Calculated properties

2H-WS2 (P6_3/mmc), Hf_W by r²SCAN+rVV10 with HSE06 band edges -> maximum stable charge state 0.00 e, minimum stable charge q_min -2 e
cubic Y2O3, Ge_Y, site 8a, first coordination shell 6 × O, average site–O distance 2.28 Å by DFT-HSE06 (remark: this method missed its lab check) -> maximum stable charge state 1 e, minimum stable charge q_min -1 e
Sb-for-Ge substitution in suspended single-layer GeSe with puckered (phosphorene-like) structure by dielectric-dependent range-separated hybrid r²SCAN -> highest stable charge state 1 e, most negative thermodynamically stable charge -1 e
ZnO, Co_i by DFT-HSE06 (remark: a lower state may be missing; a further charge may be stable; this method missed its lab check) -> maximum stable charge state 2 e, minimum stable charge q_min 0.00 e
zinc-blende InP (F-43m), S on P's site by DD-RSH-CAM (remark: this method missed its lab check) -> maximum stable charge state 1 e, minimum stable charge q_min 0.00 e
quartz-type GeO2, P_O by DFT-HSE06 (remark: a further charge may be stable; not checked against measurements) -> maximum stable charge state 5 e, minimum stable charge q_min -1 e
ordered Sc0.125Al0.875N (Cm), Ni_Al, ordered alloy, Wyckoff position 2a, coordinated by 4 N at an average distance of 1.91 Å by DFT-HSE06 (remark: a charge may not be stable; the carriers may be the host's own; this method missed its lab check) -> maximum stable charge state 3 e
ferroelectric orthorhombic ZrO2, Au_Zr by DFT-HSE06 -> maximum stable charge state 1 e, minimum stable charge q_min -3 e